Computed values

| Crystal | System | Theory | d(H–H) of the forming bond [angstrom] | Forming H···H Mayer bond order |
|---|---|---|---|---|
| isolated-molecule transition state of the protolysis SiH3N(CH3)2 + CH3CH2OH → SiH2(N(CH3)2)(OCH2CH3) + H2 | singlet pathway | ωB97X-D3(BJ) | 1.14 | 0.37 |